DFT results

compound, symmetry, functional, result
Y2RuIr3Si4, "P-4m2, tetragonal", r²SCAN, shear modulus G 58.5 GPa; elastic modulus 159 GPa; transverse contraction ratio 0.36; mass density 9.69 g/cm^3; bulk modulus B 188 GPa; universal anisotropic index 0.03
Au4ZnGa2, "R-3m, rhombohedral", r²SCAN, mass density 13.5 g/cm^3
CaLa2Si6, "P6/mmm, hexagonal", r²SCAN, ε′(633 nm) -11; imaginary relative permittivity (2nk) at 633 nm 11
BiMgFeO5, P21/c, r²SCAN+U, effective mass of electrons 0.56 m_e
La2AuIn8, P4/mmm, r²SCAN, reflectivity at 450 nm 64 %; reflectivity at 550 nm 70 %; reflectivity at 633 nm 71 %; reflectivity at 650 nm 71 %
Rb2AmCl6, "I4/m, tetragonal", r²SCAN+rVV10, hole effective mass mh* in the (001) plane 6.9 m_e; hole effective mass along the c axis 1.5 m_e
NiBiSb, "Pmn2_1, orthorhombic", HSE06, calculated energy gap 0.0 eV
C5H8Cl3MnNO, "P2_1/c, monoclinic", r²SCAN+rVV10, ΔE_hull 130 meV/atom; E_coh per atom 4.37 eV atom⁻¹; mass density 1.88 g/cm^3